Computed values

crystal; system; theory; remark; core-level Zn 2p3/2 binding energy (from the vacuum level of the adsorbate-free surface, calibrated to one measured line) [eV]
pristine surface of amorphous InGaZnO4; "surface Zn atom (bonded to 3 O, and to N of the adsorbate; 1.5 Å below the adsorbate-free surface's top heavy atom) beside intact adsorbed SiH3(NMe2), at a coverage of 0.86/nm²"; PBEsol ΔSCF on r2SCAN+rVV10 geometries; "its lab check passed, but had no case like this; one small patch, and a learned potential made the glass; its calibration, in a metal, may not carry over; at best metastable, as a reacted form is lower"; 1027.18
hydroxylated wurtzite ZnO(0001) (5.6 bridging OH/nm²); "surface Zn atom (bonded to 5 O; 1.2 Å below the adsorbate-free surface's top heavy atom; one of 2 alike) beside reacted EtSH (split into C2H5S (on Zn) and H (on O)), at a coverage of 0.92/nm²"; PBEsol ΔSCF on r2SCAN+rVV10 geometries; "its lab check passed, but had no case like this; the slab has an unscreened polarization field; the slab's own field lowers the top's lines by roughly 0.2 eV against the substrate's; its calibration, in a metal, may not carry over; other products may be lower"; 1024.21